L12 NbRu3, Hf_Ru, 1/24 substitution by r2SCAN => density of states within about 0.4 eV of the Fermi energy 1.019 states/eV per atom
tetragonal TaMo2 (I4/mmm, tetragonal), neutral Va_Ta, Ta-rich case, periodic cell with 27 atoms by TPSS (remark: doubtful: it includes the strain energy of another functional's geometry) => defect formation energy 5.16 eV
tetragonal Na3GaI4 (I4/mmm, tetragonal) by HSE06 => average volume per atom 34.9 Å³ per atom
rhombohedral HfTi3C2N2 (R3m, rhombohedral) by PBEsol => calculated E_gap 0.00 eV
rutile chromium(IV) oxide, (100)-oriented surface, 8.8 Å thick by r2SCAN => work function Φ 6.59 eV
rhombohedral La6NbO12 (R-3, rhombohedral), Ca_La, 1/12 substitution by HSE06 (remark: doubtful: it includes the strain energy of another functional's geometry) => ΔE_sub 4.69 eV
orthorhombic diniobium pentoxide (Pbam, orthorhombic) by HSE06 => calculated E_gap 3.91 eV [lab value: Nb2O5 (orthorhombic, Pbam): band gap 3.5 eV]
Hf4TiN4 (I4/m), (001) surface, 9.0 Å film by r2SCAN => specific surface energy 1.66 J m-2
tetragonal Mg5Hf3 (P4/mmm, tetragonal) by HSE06 (remark: doubtful: it includes the strain energy of another functional's geometry) => formation enthalpy 0.03 eV atom⁻¹
triclinic CdPd8Te6 (P1, triclinic), well-separated dopants by PBEsol (remark: doubtful: the reference from which the result counts may be unsound) => defect–defect interaction energy (negative if attractive) 0.096 eV
GeSi4C4Sn (Cm), Ga substituting for Ge, 1 in 5 by HSE12s => density of states within about 0.4 eV of the Fermi energy 0.077 states/eV per atom
YZrGe (I4/mmm), (100) surface, 8.2 Å film by HSE06 (remark: doubtful: it includes the strain energy of another functional's geometry) => specific surface energy 1.53 J m-2
KUF6 (R-3), (11-20) surface, 7.7 Å film by HISS => ionisation energy 10.38 eV
CoAl3 (P42/mnm) by EAM (force field) (remark: without LO-TO splitting) => maximum zone-center phonon frequency (no LO-TO splitting) 469 cm-1
tetragonal RhAg8 (I4/mmm, tetragonal) by SG4 => density of states within about 0.4 eV of the Fermi energy 0.496 states/eV per atom
cubic Sc2RhZn (Fm-3m, cubic) by PBEsol => elastic constant C44 46.58 GPa, Poisson's ratio (Hill) 0.345, isotropic aggregate VP 5.171 km/s, isotropic aggregate VS 2.512 km/s, Debye temperature ΘD from the average sound velocity 326.7 K
FeCo4 (I4/m), (100) surface, 9.4 Å film by HSE06 => density of states within about 0.2 eV of the Fermi energy 0.311 states/eV per atom, spin polarization near EF -27.07 %, maximum atom-resolved spin moment 3.369 μ_B
monoclinic Au2Ag8In (C2/m, monoclinic) by r2SCAN+rVV10+SOC (remark: doubtful: it includes the strain energy of another functional's geometry) => formation enthalpy -0.05 eV atom⁻¹
rhombohedral In4Al3PAs6 (R3m, rhombohedral), Ti_In (site 1 of 4), 1/12 substitution by PET-OMat-S (machine-learned potential) => ΔE_sub 0.02 eV
rhombohedral Mg2Rh3Ge2 (R-3m, rhombohedral), (10-11)-oriented surface, 10.9 Å thick by r2SCAN+SOC (remark: doubtful: it includes the strain energy of another functional's geometry) => specific surface energy 1.63 J m-2
orthorhombic Cr5Fe3 (Cmmm, orthorhombic), (010)-oriented surface, 9.9 Å thick by r2SCAN+rVV10 (remark: doubtful) => total magnetic moment per atom 1.08 Bohr magnetons per atom
orthorhombic ordered Ta0.1875Nb0.8125 (Amm2, orthorhombic), neutral Va_Nb (site 2 of 7), Ta-rich case, periodic cell with 32 atoms by PBEsol => defect formation energy 2.83 eV
SrO2, (100) film, about 10 Å thick by rMS-RPBEl => ionisation energy 3.86 eV
hexagonal Ti2V2AlN3 (P6_3/mmc, hexagonal), O_N (next to 6 Ti), 5.56% O substitution by PBEsol => density of states within about 0.4 eV of the Fermi energy 0.528 states/eV per atom